First-principles data

optB88-vdW run on HfSeTe (P3m1), at 4.5 GPa finished: DOS near E_F (about ±0.2 eV) = 0.207 states/eV per atom, mean Fermi velocity ⟨v_F⟩ = 3.776 10⁵ m/s
AM05 run on monoclinic ordered Zr₀.₂₅Ti₀.₇₅Se₂ (Cm, no. 8) (remark: doubtful: it includes the strain energy of another functional's geometry) finished: mixing energy relative to ZrSe₂ and TiSe₂ in the P21/m structure = 13.00 meV atom⁻¹
r²SCAN run on Hf4P (Pm-3m) (remark: without LO-TO splitting) finished: maximum zone-center phonon frequency (no LO-TO splitting) = 497 cm-1
GGA-PBEsol run on orthorhombic CuAuZr₂ (Pmm2, no. 25) finished: bulk modulus = 125 GPa
HSE12 run on Ni3Sn2Pb (R32) finished: theoretical bandgap energy = 0.0 eV
HSEsol run on triclinic Au₂SbAsS₄ (P1, no. 1), (010) biaxial strain, ε = -3% finished: theoretical bandgap energy = 1.6 eV
HSE run on YGaO2Se (P4mm) finished: frequency of the lowest Γ-point optical mode (negative values denote imaginary frequencies) = 118.6 cm-1
PET-OMAD-S (machine-learned potential) run on hexagonal RhSrSb (P6₃/mmc, no. 194) finished: frequency of the lowest Γ-point optical mode (negative values denote imaginary frequencies) = 53.37 cm-1
HSE run on Pd5Sn (C2/m), +1.5% biaxial strain in the (010) plane finished: DOS near E_F (about ±0.2 eV) = 0.375 states/eV per atom, E(ε) − E(0) = 2.677 meV atom⁻¹, average in-plane stress (tensile positive) = 1.643 GPa
r²SCAN run on LaPd2Al (P63/mmc) finished: mean atomic volume = 21 Å³/atom
r²SCAN run on tetragonal RbCsSe (P4/nmm, no. 129) finished: frequency of the lowest Γ-point optical mode (negative values denote imaginary frequencies) = 32.74 cm-1
HSE run on tetragonal AlCa₂Sr (P4/mmm, no. 123) finished: theoretical bandgap energy = 0.0 eV